DFT results

Formula  Symmetry  Method  Bulk modulus B_0 [GPa]
Ba3Pd6Pb5  Immm, orthorhombic  DFT-PBEsol  63
Bi2Ga2Al2O9  Pbam  r²SCAN+U  110
TlPaO3  Pm-3m  DFT-PBEsol  146
Nb2VC2  R-3m, rhombohedral  DFT (r2SCAN)  247
MgMnB2O5  P-1, triclinic  r²SCAN+U  124
RuBe4  I4/m  DFT (r2SCAN)  157
cobalt aluminate spinel  -  DFT (r2SCAN)  212
Tm3Ni3Al  Cmcm, orthorhombic  DFT (r2SCAN)  98
CaRuSi  P4/nmm, tetragonal  DFT (r2SCAN)  73
In2IrO6  P4_2/mnm, tetragonal  DFT (r2SCAN)  187
LaP2  Cc  DFT (r2SCAN)  71
Ca2AlCrO5  Ima2  r²SCAN+U  149
Zr8C2N3  C2/m  DFT (r2SCAN)  181
Gd3AlO6  Cmc2_1, orthorhombic  r²SCAN+rVV10  152
Bi3Se2S  P-3m1, trigonal  r²SCAN+rVV10  36
Cu2InS3  Fdd2  r²SCAN+rVV10  82